## PbInCrF6 (P-31c)
r2SCAN+U results
Cr magnetic moment: 2.42 μB

## Ti4Fe7Ge6 (Im-3m)
r2SCAN results
Ti magnetic moment: -0.10 μB
Ge magnetic moment: -0.02 μB

## CsNp2Se6 (C2/m)
r2SCAN+rVV10 results
Np magnetic moment: 3.44 μB

## Ca2CePuN4 (calcium cerium plutonium nitride) (P2/m, #10)
r2SCAN results
Ce magnetic moment: 0.11 μB
Pu magnetic moment: 3.67 μB